Simulation summary

| Crystal | Space group | Case | Method | Remark | Result |
|---|---|---|---|---|---|
| tetragonal GaAlNP | P-4m2, tetragonal | lead substituting for aluminum, 1 in 8 | PET-OMAD-S (machine-learned potential) | - | substitution energy E_sub 3.20 eV |
| orthorhombic CaAuAl | Pnma, orthorhombic | - | HLE17 | - | density of states within about 0.4 eV of the Fermi energy 0.454 states/eV per atom |
| triclinic potassium trichloride | P-1, triclinic | sulfur substituting for chlorine (4-fold site), 1 in 24 | DFT-r2SCAN | - | substitution energy E_sub 1.18 eV |
| tetragonal Mg4CuZn | I422, tetragonal | (1 0 0) facet, 16.4 Å film | optB88-vdW | doubtful: it includes the strain energy of another functional's geometry | surface formation energy 0.93 J m⁻² |